r2SCAN run on As in Si(001) in the presence of H (Δμ = −0.21 eV) finished: specific surface energy = 0.527 J/m², clearing chemical potential = -1.06 eV, absolute chemical potential offset from the nearest phase boundary = 0.046 eV, segregation energy E_seg = -0.952 eV
VASP (PBE) run on Si in Ge(001) at +0.5% strain under I at Δμ = −0.4 eV finished: specific surface energy = 0.712 J/m², absolute chemical potential offset from the nearest phase boundary = 0.040 eV, segregation energy E_seg = -0.0998 eV
Our DFT code (LDA) run on Ge in Si(001) at +2% strain under I at Δμ = −0.45 eV finished: specific surface energy = 0.607 J/m², clearing chemical potential = -1.23 eV, average of the surface stress = -0.0816 N/m, absolute chemical potential offset from the nearest phase boundary = 0.73 eV, segregation energy E_seg = -0.0380 eV